Calculated properties

pyrite-type iridium dioxide (110), slab thickness = 5.2 Å by DFT (PBEsol) (remark: doubtful: the cells may differ in a second way, such as a distortion that only some of them made, so their differences needn't come from the stated change) => work function φ 5.5 eV